* Ag2CuSn (space group Pmn21): DFT-PBEsol (remark: without LO-TO splitting) highest zone-center phonon frequency 189 cm-1
* CaNi2O4 (space group I41/a), (001)-plane biaxial strain: +1.2%: DFT-PBEsol volume 11 Å³/atom
* MgZnO2 (space group P4/mmm), uniaxial strain ε = +1.5% along [110]: revPBE calculated band gap 1.6 eV; vs experimental value: Mg0.5Zn0.5O (alloy): band gap = 4.5 eV (film, metastable solid solution)
* MgZn4O5 (space group R3m), +1% equibiaxial strain in (0001), other strain components zero: DFT-PBEsol mean distance to the nearest neighbour 1.980 Å, shortest distance from Zn to its first shell of neighbours 1.978 Å, longest distance from Zn to its first shell of neighbours 1.991 Å
* Sr2ZnN2 (space group I4/mmm), (001)-plane biaxial strain: +2%: DFT-PBEsol calculated smallest direct gap 0.859 eV
* ZrPd2NiGe4 (space group Pm): DFT-PBEsol formation energy -0.4 eV/atom
* Li2TaNbO6 (space group R3), +3.6% biaxial strain in the (0001) plane: PET-OMAD-S (machine-learned potential) volume 11 Å³/atom
* BiFeO3 (space group P4mm): LAK (remark: not the ground state) net magnetic moment 1.0 μB/atom; vs experimental value: BiFeO3 (perovskite): saturation moment per atom = 0.01 μB (in a saturating field, 5 K, weak ferromagnetism of canted antiferromagnet, epitaxial film, SQUID magnetometry)
* SnGe (space group I-4m2), +1% uniaxial strain along [110]: DFT-PBEsol density of states at the Fermi level 0.439 states/eV per atom, mean Fermi velocity 12.75 10⁵ m/s, energy relative to the unstrained cell 0.836 meV/atom, uniaxial stress, positive in tension 1.152 GPa
* InGaPAs (space group R3m), uniaxial strain ε = -1.5% along [11-20]: MACE-MPA-0 (machine-learned potential) volume 25 Å³/atom
* Ti3Co3Ge2Si (space group P-6): DFT-PBE density of states within about 0.2 eV of the Fermi level 0.800 states/eV per atom
* SnSiC2 (space group P63mc): PET-OMat-S (machine-learned potential) volume 13 Å³/atom
* Li2NbBiO6 (space group R3), R3-type order, 40% pairs of dissimilar atoms: DFT-PBEsol energy relative to the R3 order with 70% unlike pairs 75.89 meV/atom
* Hf3S2Se2Te2 (space group C2/m): PET-MAD-S 1.6 (machine-learned potential) (remark: doubtful: it includes the strain energy of another functional's geometry) formation energy -1.4 eV/atom
* MoS2, two-dimensional (2D) nanosheet, same cell size and shape as MoSe2: WC calculated band gap 0.9 eV
* MoW2NbC4 (space group Pmm2): DFT-PBE formation energy -0.2 eV/atom
* WS3 (space group Imma), +1% biaxial strain in the (010) plane: GFN1-xTB (tight binding) density of states within about 0.2 eV of the Fermi level 0.508 states/eV per atom, energy relative to the unstrained cell 2.572 meV/atom, mean in-plane stress, positive in tension 1.790 GPa
* ScGaN2 (space group P4/mmm): PET-OMAD-S (machine-learned potential) volume 10 Å³/atom
* TiF2Br2 (space group Cmmm), +1.6% equibiaxial strain in (010), other strain components zero: PBE+D3(BJ) (remark: without LO-TO splitting) highest zone-center phonon frequency 397 cm-1
* Zr3Nb2C5 (space group I4/mmm): PET-MAD-S 1.6 (machine-learned potential) bulk modulus 233 GPa
* CaCo2S4 (space group Fd-3m): DFT-r2SCAN hole mass (harmonic mean over directions) 2.014 m_e
* KPbCl3 (space group Pm-3m): DFT-r2SCAN bulk modulus 25 GPa
* VNb2GeSi5 (space group I4mm): DFT-PBE density of states within about 0.2 eV of the Fermi level 0.351 states/eV per atom
* ZnSnO3 (space group R-3), same cell size and shape as ZnGeO3: DFT-PBEsol mean distance to the nearest neighbour 1.931 Å, mean distance from the Sn site to its 6 nearest neighbours 2.015 Å